Simulation summary

ZrO2 (11-1) (P21/c)/AgInTe2 (001) (I-42d) junction
functional: r²SCAN+rVV10
ideal work of separation (W_sep): 0.375 J m-2
shortest interatomic distance across the interface: 2.16 angstrom
interface dipole: -0.800 eV

La2O3 (0001) (P-3m1)/SrMg2Sb2 (0001) (P-3m1) junction
functional: r²SCAN+rVV10
ideal work of separation (W_sep): 1.14 J m-2
shortest interatomic distance across the interface: 1.99 angstrom
interface dipole: -1.36 eV

GaSi3 in contact with ZrO2
functional: r2SCAN meta-GGA
remark: a learned potential made the glass; this method failed a lab check: effective work function on HfO₂
effective metal work function: 3.79 eV

PdS2 on WS2
functional: HSE06 with r²SCAN's spin-orbit shift
calculated Eg(WS2): 2.04 eV
calculated Eg(PdS2): 2.21 eV